First-principles data

NaBeP (P4/nmm) | PBEsol+D3(BJ) (remark: without LO-TO splitting) | top zone-centre optical mode: 612 1/cm
AgIBr2 (C2/m) | SevenNet-0+D3(BJ) (machine-learned potential) (remark: doubtful: it relaxed to a cell whose proportions differ from the given one's by over 8%; without LO-TO splitting) | top zone-centre optical mode: 170 1/cm
CaPdAuAg (I-4m2) | PBEsol (remark: without LO-TO splitting) | top zone-centre optical mode: 226 1/cm
RuCo2Ni2Al5 (Cm) | MACE-MPA-0 (machine-learned potential) (remark: without LO-TO splitting) | top zone-centre optical mode: 340 1/cm